crystal; symmetry; case; functional; ΔE_sub [eV]
tetragonal LaVO4; I41/amd; Ca substituting for La, 1 in 6; r2SCAN; 4.7
orthorhombic Pd3PtSr2Si4; No. 21; indium substitutional on palladium (In_Pd) (4-fold site), 1 of 9 replaced; r2SCAN; 1.4